Q: What does HSE give for a V_O carrying 2 extra H atoms near the amorphous SiO2/orthorhombic HfO2(100) interface (within orthorhombic-phase HfO2 at a distance of 0.7 Å from interface 1) (remark: one site in one model)?
A: The net magnetic moment (spin only) in charge state +2 is 0.00 μB.